* AlGaO3 in No. 161: GGA-PBEsol bulk modulus 229 GPa
* Hf7ZrC8 in No. 123: PET-OMat-S (machine-learned potential) bulk modulus 232 GPa
* In2GaSb3 in No. 156: PET-OMAD-S (machine-learned potential) bulk modulus 43 GPa
* Ga4AlSb5 in No. 44: MACE-MPA-0 (machine-learned potential) bulk modulus 50 GPa
* Ca2Pt3O8 in R-3m: LDA bulk modulus 141 GPa
* BeCdSn2P4 in No. 82: GGA-PBE bulk modulus 65 GPa
* Y2TaNbO8 in No. 5: MACE-MPA-0 (machine-learned potential) bulk modulus 141 GPa
* Si3Ge5 in P-43m: AM05 bulk modulus 76 GPa
* InGaPAs in Pmm2: GGA-PBEsol bulk modulus 68 GPa
* ZrSnS2Se2 in P2/m: PBE+D3(BJ) bulk modulus 36 GPa
* NbW2Mo3 in No. 35: PET-OMat-S (machine-learned potential) bulk modulus 250 GPa
* W3SiC4 in No. 215: GGA-PBEsol bulk modulus 258 GPa